Calculated properties

Formula, Space group, System, Functional, Result
Al3PAs2, #119, "neutral Al vacancy (V_Al) (next to 4 As), 30-atom cell, from the pure elements", SevenNet-0 (machine-learned potential), E_form 2.44 eV
KSO4, #2, -, SOGGA11, calculated widest gap in the density of states around EF 3.839 eV; calculated energy separation between the highest filled and lowest empty states 3.839 eV
(110)-oriented ZnPd2V surface, #123, 7.7 Å film, r2SCAN+D3(BJ), WF 4.49 eV
Al3Sc2Ge2, #12, -, LDA, average volume per atom 16.7 Å^3/atom